Simulation summary

Cu7Sn6Bi3 intermetallic in R-3m, #166
functional: r²SCAN
density: 8.90 g/cm³
energy relative to competing phases: 65 meV per atom
cohesive energy per atom: 3.29 eV atom⁻¹
density of states at the Fermi energy: 0.38 per eV per atom

LuTiN2 in R-3m
functional: r²SCAN
density: 9.34 g/cm³
energy relative to competing phases: 78 meV per atom
cohesive energy per atom: 6.58 eV atom⁻¹
density of states at the Fermi energy: 0.34 per eV per atom

Cu7Zr16N16Se12 in Pm
functional: PET-MAD corrected by r2SCAN, by classical dynamics
Cu diffusion activation energy E_a (pristine crystal, MD with a DFT-corrected MLIP): 0.20 eV
base-10 logarithm of the tracer self-diffusion coefficient of copper at 600 K with no defects introduced (value or upper bound): -5.32 log₁₀ of cm²/s

Mn2CoSi (manganese cobalt silicide) in P4/nmm, #129
functional: r²SCAN
magnetization M: 0.75 μ_B/atom

SrLa2Co2O6 (strontium lanthanum cobalt oxide) in C2/m, #12
functional: r2SCAN+U
enthalpy of formation: -2.69 eV atom⁻¹

CrSn2O4(PO4)2 in P-1, #2, (101) slab
functional: HSE06, as a correction to r2SCAN+rVV10
ionisation energy calculated with HSE06: 9.91 eV
E_vac − E_C (HSE06): 6.30 eV

ullmannite-type PdSbS
functional: r²SCAN
K_0: 95 GPa

CuAlSiSe4 in I-4
functional: HSE06
calculated E_g^dir: 3.16 eV
calculated energy gap including spin-orbit interaction: 2.99 eV